First-principles data

- F-terminated amorphous HfO$_2$ (6.7 F nm⁻²), reaction MoO2Cl2 → MoO2Cl* + Cl* at a full inhibitor layer of (dimethylamino)trimethylsilane (bound by SiMe3(NMe2) + F* → C2H6N* + SiC3H9F; 2.5 per nm²), lateral cell area 1.19 nm², under 10 Pa of gas: transition-state theory on ωB97M-V//r2SCAN+rVV10 (remark: not checked against measurements; from a constrained structure, not a true saddle; one patch of a glass that a learned potential made; the product can fall back, so it assumes a further step that takes 1 s; the slab has a lower form; with estimated vibrations) log10 of the net rate per site in s⁻¹, ignoring competing reactions (250 °C) -1.4, log10 of the net rate per site in s⁻¹, ignoring competing reactions (400 °C) -4.0, log10 of the net rate per site in s⁻¹, ignoring competing reactions (550 °C) -5.6